Task: estimate the PBEsol result for rhombohedral SnGe$_{2}$C (R3m).
Answer: elastic Debye temperature 378.7 K

Q: What does r2SCAN+rVV10 give for tetragonal Cd$_{3}$Hg$_{2}$SeTe$_{4}$ (I$\bar{4}$m2)?
A: The volume is 33.5 Å³/atom.

Q: What does HSE06 give for hexagonal TiMoInC (P$\bar{6}$m2)?
A: The formation energy is -0.48 eV/atom.

Q: What does r2SCAN give for trigonal Si$_{2}$CGe (P3m1) (+1.6% biaxial strain in the (0001) plane)?
A: The density of states within about 0.2 eV of the Fermi level is 0.160 states/eV per atom, the mean Fermi velocity is 4.165 10⁵ m/s, the Drude plasma energy (along c) is 1.573 eV, the resistivity times mean free path, ρλ (mean over directions) is 44.17 10⁻¹⁶ Ω m², the resistivity times mean free path, ρλ (in the basal plane) is 36.29 10⁻¹⁶ Ω m² and the resistivity times mean free path, ρλ (along c) is 78.07 10⁻¹⁶ Ω m².

Task: estimate the LDA result for hexagonal MgCuP (P6$_{3}$mc).
Answer: lowest optical phonon at the zone centre (negative if imaginary) 119.2 cm⁻¹

Task: estimate the r2SCAN result for rhombohedral LuTiN$_{2}$ (R$\bar{3}$m) (on the lattice of YTiN2).
Answer: resistivity times mean free path, ρλ (in the basal plane) 10.92 10⁻¹⁶ Ω m² and resistivity times mean free path, ρλ (along c) 10.59 10⁻¹⁶ Ω m²

Task: estimate the LDA result for trigonal HfTiSe$_{2}$Te$_{2}$ (P3m1) (+2% biaxial strain in the (0001) plane).
Answer: volume 24.6 Å³/atom

Q: What does N12 give for orthorhombic InGaPSb (Pmm2)?
A: The volume is 26.6 Å³/atom.

Q: What does MGGAC give for tetragonal FePdCu$_{2}$ (P4mm) (+2% uniaxial strain along [100], other dimensions held)?
A: The magnetic moment is 0.84 μB/atom.

Task: estimate the TM result for trigonal NbMoSe$_{3}$Te (P3m1) (remark: doubtful: it includes the strain energy of another functional's geometry).
Answer: formation energy -0.69 eV/atom

Task: estimate the HSE06 result for LuScB2O6 (R-3) (+0.5% uniaxial strain along [0001]) (remark: without LO-TO splitting).
Answer: highest zone-center phonon 1266 cm-1

Q: What does r2SCAN give for tetragonal Ni$_{5}$Ag (P4/mmm) (on the lattice of Pd5Ag) (remark: doubtful: a control may not isolate what it is meant to, or may not be quite as described)?
A: The lowest optical phonon at the zone centre (negative if imaginary) is -63.59 cm⁻¹.

Task: estimate the HSE06 result for In3GaP3Sb (R3m) (-3% uniaxial strain along [1-100]).
Answer: calculated smallest direct gap 0.594 eV, energy relative to the unstrained cell 7.224 meV/atom and uniaxial stress, positive in tension -2.872 GPa

Q: What does PET-OMat-S+D3(BJ) (machine-learned potential) give for rhombohedral zinc silicon nitride (R3m)?
A: The volume is 10.5 Å³/atom.

Q: What does PBEsol give for trigonal SnGe$_{7}$Si$_{4}$ (P3m1)?
A: The volume is 22.7 Å³/atom.

Q: What does SevenNet-0 (machine-learned potential) give for Zr4TiNbN6 (P3m1) (remark: without LO-TO splitting)?
A: The highest zone-center phonon is 528 cm-1.

Q: What does PBEsol give for CaNi3Zn2 (P6/mmm)?
A: The volume is 14.3 Å³/atom.

Q: What does PBEsol+D3(BJ) give for monoclinic Cs$_{2}$InGaSe$_{4}$ (C2)?
A: The electron effective mass is 0.26 m_e.

Q: What does r2SCAN give for monoclinic K$_{2}$Na$_{2}$PbO$_{4}$ (C2/m)?
A: The volume is 16.9 Å³/atom.

Q: What does HISS give for monoclinic HfV$_{3}$S$_{3}$Se$_{5}$ (Pm) (on the lattice of HfPt3S3Se5)?
A: The calculated band gap is 0.00 eV.

Q: What does r2SCAN+D4 give for TlGaO2Cl2 (C2/c)?
A: The formation energy is -1.31 eV/atom.

Q: What does optB86b-vdW give for trigonal Zr$_{4}$Si$_{2}$CN (P$\bar{3}$m1)?
A: The density of states within about 0.2 eV of the Fermi level is 0.376 states/eV per atom.

Q: What does PBEsol give for tetragonal ScTiZr$_{6}$Cu$_{4}$ (I4mm) (+2.4% biaxial strain in the (001) plane) (remark: without LO-TO splitting)?
A: The highest zone-center phonon is 246 cm-1.

Q: What does r2SCAN+rVV10 give for monoclinic Ni$_{5}$PdB$_{6}$ (Cm)?
A: The volume is 9.1 Å³/atom.